| Compound | Space group | Case | Method | Remark | Result |
|---|---|---|---|---|---|
| ordered WTe1.5Se0.5 | #6 | - | r2SCAN+rVV10 | - | shear modulus 24 GPa; modulus of elasticity 59 GPa |
| cesium monosilicide | #15 | - | r2SCAN+rVV10 | - | compression modulus 16 GPa |
| Ge2Si | Imma | - | r2SCAN | - | formation energy 0.01 eV atom⁻¹ |
| VTa3P4 | #194 | (10-13) slab | r2SCAN | - | γ_surf 2.33 J/m² |
| apatite-type Sr5As3O12F | - | - | r2SCAN | - | magnetization M 0.00 μB/atom |
| lead sesquioxide | #14 | - | DD-r2SCANH with spin-orbit coupling | - | offset of the lowest direct gap above the band gap computed with DD-r²SCANH 0.16 eV |
| Sn4Au3U3 | #220 | - | r2SCAN | - | formation energy -0.41 eV atom⁻¹ |
| ThY6Se8 | #65 | - | r2SCAN | - | ρ_calc 6.07 g/cc; cohesive energy (E_coh) 5.43 eV atom⁻¹; total DOS at the Fermi energy 0.471 per eV per atom |
| Hf5Cd2N4 | #194 | - | r2SCAN | - | atomic volume 14.3 Å³/atom |
| V44Pa | #139 | - | r2SCAN | the magnetic order is undecided | magnetization M 0.00 μB/atom |
| Mn2Ca2N3 | #12 | neutral N vacancy | r2SCAN | - | net moment change per monovacancy (ΔM_vac) 0.74 μB |
| Mo2TaTe5I | #59 | - | r2SCAN | - | formation energy -0.33 eV atom⁻¹ |
| TaTi5AlMnO16 | #35 | - | r2SCAN+U | - | ρ_calc 5.10 g/cc; energy relative to competing phases 24 meV atom⁻¹ |
| W2La3Li3O12 | #230 | (100) slab | r2SCAN | - | γ_surf 1.23 J/m² |
| Nb2PbS4 | #166 | - | r2SCAN+rVV10 | - | shear modulus 24 GPa; modulus of elasticity 64 GPa |
| NbAcO4 | #36 | (010) slab | r2SCAN+rVV10 | - | γ_surf 0.84 J/m² |
| YRbO2 | #166 | - | r2SCAN | - | ρ_calc 5.02 g/cc; cohesive energy (E_coh) 5.59 eV atom⁻¹ |
| Ta8RbC4O2Se6 | #164 | - | r2SCAN | - | formation energy -1.18 eV atom⁻¹ |
| delafossite CuLaO2 | #166 | - | r2SCAN | - | energy separation between the CBM and the opposite-spin conduction band edge 0.00 eV; energy separation to the next conduction band at the CBM 1.77 eV; smallest separation ΔE_min to the next band for near-edge hole states 0.00 eV; lowest hole effective mass in any crystal direction 1.99 mₑ; highest hole effective mass in any crystal direction 5.93 mₑ; absolute VBM offset between spin channels 0.00 eV |
| Al7Cu16LaCa5 | #8 | - | r2SCAN | - | compression modulus 72 GPa |
| MoBiSrKO6 | #33 | - | HSEsol | - | atomic volume 18.4 Å³/atom |
| Yb2Sr3As3 | #193 | - | HSE06 | - | computed direct band gap 0.16 eV |
| ErGeSe3 | #148 | (0001) slab | r2SCAN+rVV10 | - | γ_surf 0.14 J/m² |
| TaAl3N4 | #186 | - | DD-r2SCANH with spin-orbit coupling | - | offset of the lowest direct gap above the band gap computed with DD-r²SCANH 0.00 eV |